DFT results

Ba3HfSnO7 (space group I4mm)
functional: r²SCAN
me*: 0.53 mₑ

NbWPtCu (space group Pmm2)
functional: WC
theoretical E_gap: 0.00 eV

NaPb4Ta3O12 (space group Im-3m), on the lattice of NaBa4Ta3O12
functional: HSE06+BSE
index of refraction at 589 nm (excitons included): 2.664

Pt5Cu2Al7 (space group Cmmm)
functional: GGA-PBEsol
heat of formation: -0.75 eV/atom